According to r²SCAN+rVV10, perovskite BaZrO3 ((111) film at 0% biaxial strain, space group C2/m, pseudocubic axes a ≤ b ≤ c) (remark: this method missed its lab check; its symmetry isn't settled; r2SCAN+rVV10 missed a lab check of how strain shifts anatase's soft mode) has a soft-mode share of the a-axis lattice permittivity of 0.52 and a soft-mode fraction of the ionic dielectric constant along b of 0.52. According to LDA, Al-doped anatase TiO2 with 2 Al substituting for Ti and 1 oxygen vacancy per 8 formula units (lowest arrangement found, (001) film at +2% biaxial strain, space group P-1, the ideal anatase cell's axes a ≤ b) (remark: the same calculation in r2SCAN+rVV10 missed its lab check; the anatase cell may be better seen as another phase, as it has trigonal-prismatic sites; r2SCAN+rVV10 missed a lab check of how strain shifts anatase's soft mode) has a soft-mode share of the a-axis lattice permittivity of 0.11.